Calculated properties

## Pt5Pd3 in P4/mmm
DFT-r2SCAN results
ρλ figure of merit along the worst transport axis: 5.95 ×10⁻¹⁶ Ω m²
degree of transport spin polarisation: -4 %

## Zn3CaSi2 in C2/m
DFT-r2SCAN results
ρλ figure of merit along the worst transport axis: 45.5 ×10⁻¹⁶ Ω m²

## VScB4 in P6/mmm
DFT-r2SCAN results
minimum B–B interatomic distance: 1.75 Å
closest V–B contact distance: 2.32 Å
closest Sc–B contact distance: 2.50 Å

## ZnLaGeO in P4/nmm
DFT-r2SCAN results
stiffness matrix element C11: 149 GPa
stiffness matrix element C12: 42.2 GPa
stiffness matrix element C13: 52.2 GPa
stiffness matrix element C33: 65.9 GPa
stiffness matrix element C44: 36.2 GPa
stiffness matrix element C66: 48.4 GPa

## InNbSeS in P3m1
DFT-r2SCAN results
electron occupation of the 5s subshell per indium atom: 1.3
mean energy of the filled indium 5s states measured from the Fermi level: -4.63 eV
electron occupation of the 5p subshell per indium atom: 1.6
electron occupation of the 4d subshell per niobium atom: 4.2
mean energy of the filled niobium 4d states measured from the Fermi level: -2.84 eV
electron occupation of the 4p subshell per selenium atom: 4.3

## FeSrF4 in C2/c
r2SCAN+U results
avg. Bader vol. (Sr): 16.1 Å3
avg. Bader vol. (Fe): 10.5 Å3
avg. Bader vol. (F): 14.9 Å3

## Mn3Tl2Cl8 in C2/m
r2SCAN+U+rVV10 results
EFG V_zz (Tl): -8.96 ×10²¹ V/m²
EFG asymmetry parameter η at the Tl site: 0.19

## AlZn3Pd2 in C2/c
DFT-r2SCAN results
ρλ figure of merit along the worst transport axis: 18.1 ×10⁻¹⁶ Ω m²

## Ag2Pd3Sb2 in R-3m
DFT-r2SCAN results
DOS at E_F: 0.21 per eV per atom

## Ag3CuY4 in P4/mmm
DFT-r2SCAN results
remark: metallic, and in good metals electrons carry most of the heat
K/G: 2.29
longitudinal sound velocity: 4.15 km/s
shear wave velocity: 2.18 km/s
average acoustic velocity: 2.44 km/s
θ_D: 255 K
minimum phonon thermal conductivity: 0.58 W/m-K

## Ir3LaBa4O12 in C2/m
DFT-r2SCAN results
avg. Bader vol. (Ba): 23.6 Å3
avg. Bader vol. (La): 17.4 Å3
avg. Bader vol. (Ir): 11.5 Å3
avg. Bader vol. (O): 13.4 Å3

## PdRhZr2 in Pmc21
DFT-r2SCAN results
cell volume per atom: 18.5 Å³ per atom

## Pu2La2O7 in Fd-3m
r2SCAN+U results
cell volume per atom: 15.8 Å³ per atom

## In2SmKI6 in R3
r2SCAN+rVV10 results
remark: 4f levels left out
convex hull distance ΔE_hull: 63 meV/atom
mass per unit volume: 4.35 g cm⁻³
E_form (SOC): -1.130 eV/atom

## Ni12Pr2As7 in P-6
DFT-r2SCAN results
electron occupation of the 4p subshell per arsenic atom: 3.8
mean energy of the filled arsenic 4p states measured from the Fermi level: -4.84 eV

## Al2Zn4Mg in I4/mmm
DFT-r2SCAN results
ε_1 at 633 nm: -42
ε_2 at 633 nm: 36